{"formula": "Eu2PdCuP2", "sg": "P-6m2", "xc": "HISS", "magnetization M [μ_B/atom]": 2.3}